titanium disilicide (TiSi2) [Cmcm, orthorhombic], N in an interstitial position (N_{i}), most stable position, N coordination: 3 Si + 2 Ti, N source: N2(g)
functional: r²SCAN+rVV10 on rescaled r²SCAN geometries
remark: not checked against measurements
solution energy E_sol excluding zero-point energy: 1.02 eV
ΔE_sol (with r2SCAN ZPE correction): 1.06 eV

Ni3Si [Pm-3m], Mg on Si's site
functional: PBEsol on r²SCAN geometries
remark: not checked against measurements
heat of solution of magnesium (references: bulk Mg and bulk Si): 1.93 eV